First-principles data

KBC (P6̄m2) by DFT-PBEsol => C44 47.93 GPa, Poisson's ratio (Hill) 0.188, aggregate compressional wave velocity V_P 9.240 km/s, shear sound speed (polycrystalline) 5.727 km/s, Debye temperature (elastic) 836.0 K